Task: estimate the HSE06 result for Li3TaSeS3 in R3m.
Answer: calculated band gap 3.96 eV

Q: What does r2SCAN give for VFeSi in Pnma?
A: The density of states at the Fermi level is 0.52 per eV per atom.

Task: estimate the r2SCAN result for ScMn6Ga6 in Imm2.
Answer: average Bader volume of Sc 11.9 Å³, average Bader volume of Mn 13.4 Å³ and average Bader volume of Ga 17.6 Å³

Q: What does r2SCAN give for Ca5Mg2Zn2Ga in P4/mbm?
A: The color coordinate L* is 82, the redness (a*) is 2, the b* value is 1 and the chroma in the CIE L*a*b* colour space is 2.

Q: What does r2SCAN+U+rVV10 give for Cs2LiCrI6 in P-3m1?
A: The electric field gradient (EFG) V_zz at iodine nuclei is 37.8 ×10²¹ V/m², the asymmetry parameter of the electric field gradient at I is 0.18, the absolute value of eQV_zz/h at the iodine nucleus is 629 MHz and the highest nuclear quadrupole resonance frequency of iodine is 188 MHz.

Task: estimate the r2SCAN result for bismuth dioxide in Pnna.
Answer: calculated slope of the minimum direct gap vs. ln(V/V_0) -4.19 eV and B 87.5 GPa

Q: What does r2SCAN give for Heusler Ru2MnSn?
A: The color coordinate L* is 76, the redness (a*) is 1, the b* value is 0.00 and the chroma in the CIE L*a*b* colour space is 1.

Q: What does r2SCAN give for Ba2H2BrCl in P4mm?
A: The in-plane electron effective mass m*_ab is 0.47 m₀ and the electron effective mass along c is 0.84 m₀.